Simulation summary

| crystal | symmetry | system | theory | remark | surface formation energy [J/m2] |
|---|---|---|---|---|---|
| rhombohedral V5Co8 | R-3m, No. 166 | (10-11) surface, d_slab = 11.8 Å | BEEF-vdW | doubtful: it includes the strain energy of another functional's geometry | 2.73 |
| orthorhombic CrRu2 | Pnma, No. 62 | (100) surface, d_slab = 7.7 Å | r²SCAN+rVV10 | doubtful: it includes the strain energy of another functional's geometry | 3.48 |
| tetragonal FeCo2Pt5Ni2 | P4/mmm, No. 123 | (110) surface, d_slab = 5.7 Å | HSE06 hybrid DFT | doubtful: it includes the strain energy of another functional's geometry | 1.86 |
| Ti2TaNb8 | C2/m | (100) surface, 11.6 Å film | r2SCAN meta-GGA | - | 2.32 |
| orthorhombic BeCdSe2 | Pna2_1, No. 33 | (010) surface, d_slab = 11.9 Å | DFT (PBEsol) | - | 0.39 |
| monoclinic Cs2SrPb2Se4 | C2/m, No. 12 | (010) surface, d_slab = 8.6 Å | DFT (PBEsol) | - | 0.36 |
| tetragonal HfZr2Ga2 | P4/mbm, No. 127 | (100) surface, d_slab = 7.2 Å | r2SCAN meta-GGA | - | 2.22 |
| monoclinic Mg2Au2Ag3 | C2/m, No. 12 | (001) surface, d_slab = 12.9 Å | EAM (force field) | - | 1.31 |
| orthorhombic BaPd5Ga2 | Immm, No. 71 | (100) surface, d_slab = 9.9 Å | HSEsol | doubtful: it includes the strain energy of another functional's geometry | 1.12 |
| hexagonal Ca2Pd3Sb | P6_3/mmc, No. 194 | (10-10) surface, d_slab = 14.5 Å | HSE06 hybrid DFT | doubtful: it includes the strain energy of another functional's geometry | 0.92 |
| tetragonal SmCo2Si2 | I4/mmm, No. 139 | (101) surface, d_slab = 7.2 Å | SOGGA | doubtful: it includes the strain energy of another functional's geometry | 2.25 |
| Hf2ZrNbN4 | I-4m2 | (100) surface, 4.5 Å film | HSEsol | doubtful: it includes the strain energy of another functional's geometry | 1.65 |
| TiPt8 | I4/mmm | (100) surface, 16.6 Å film | DFT-LDA | doubtful: it includes the strain energy of another functional's geometry | 2.91 |
| MnP-type ZrTe | Pnma, No. 62 | (110) surface, d_slab = 10.0 Å | PET-MAD-S 1.6 (machine-learned potential) | - | 1.13 |
| Nb2TiMoC4 | I-4m2 | (100) surface, 11.0 Å film | HISS | doubtful: it includes the strain energy of another functional's geometry | 1.59 |
| orthorhombic NaCdAs | Pnma, No. 62 | (001) surface, d_slab = 4.0 Å | PET-MAD-S 1.6 (machine-learned potential) | - | 0.45 |
| hexagonal RbZnP | P6_3/mmc, No. 194 | (11-20) surface, d_slab = 8.1 Å | optPBE-vdW | doubtful: it includes the strain energy of another functional's geometry | 0.49 |
| trigonal Hf2NbC3 | P-3m1, No. 164 | (10-10) surface, d_slab = 11.1 Å | HSE06 hybrid DFT | doubtful: it includes the strain energy of another functional's geometry | 3.77 |
| rhombohedral BaRh2In | R-3m, No. 166 | (10-10) surface, d_slab = 5.3 Å | r²SCAN+SOC | doubtful: it includes the strain energy of another functional's geometry | 0.80 |
| Ti2TaMo3 | P3m1 | (11-20) surface, 9.1 Å film | DFT (PBEsol) | - | 2.57 |
| tetragonal BaAgBi | P4/nmm, No. 129 | (100) surface, d_slab = 5.0 Å | r²SCAN+D3(BJ)-ATM | - | 0.67 |
| tetragonal SrAg5In | I-4m2, No. 119 | (100) surface, d_slab = 7.2 Å | r2SCAN meta-GGA | - | 0.83 |
| monoclinic Sc5ZrSb6 | C2/m, No. 12 | (010) surface, d_slab = 12.3 Å | r2SCAN meta-GGA | - | 1.08 |
| tetragonal ordered W0.5Mo0.5Pt2 | P4/mmm, No. 123 | (110) surface, d_slab = 7.8 Å | PET-OMAD-S (machine-learned potential) | - | 2.63 |